Computed values

Within r2SCAN meta-GGA, SrPdF5 [Immm] (on the lattice of CaPdF5) is found to have a calculated band gap Eg of 0.0 eV.

Within PBEsol+D3(BJ), Sr2TeI2 [R-3m] is found to have a calculated band gap Eg of 2.5 eV.

Within HSE06 hybrid DFT, CsSbN2 [Fd-3m] (at 1 GPa) is found to have a calculated band gap Eg of 1.5 eV.

Yb2AgAuIn4 [Amm2] was studied in HSE06 hybrid DFT, where its calculated band gap Eg equals 0.0 eV.

Within DD-r2SCANH, scandium disilicate [P21/c] is found to have a calculated band gap Eg of 8.1 eV.

Li2MgBr4 [Cmmm] (-0.8% uniaxial strain along [010]) was studied in HSE06 hybrid DFT, where its calculated band gap Eg equals 5.8 eV.

Within r2SCAN+rVV10, CdSn2S3 [Cmmm] is found to have a calculated band gap Eg of 0.0 eV.

Within optB88-vdW, TiNbGe2Si2 [C2] (-2.4% uniaxial strain along [010], other dimensions held) is found to have a calculated band gap Eg of 0.0 eV.